Calculated properties

Ta9Re2Ni2C7 (I4/mmm, No. 139)
functional: DFT (r2SCAN)
net magnetic moment: 0.00 μB per atom

Rb2CoFeO4 (C2, No. 5)
functional: r2SCAN+U
net magnetic moment: 0.00 μB per atom

K2Ru3BeP4 (C222)
functional: r2SCAN+rVV10
net magnetic moment: 0.00 μB per atom

Sr2MnGe2 (Cmcm, No. 63)
functional: DFT (r2SCAN)
net magnetic moment: 0.00 μB per atom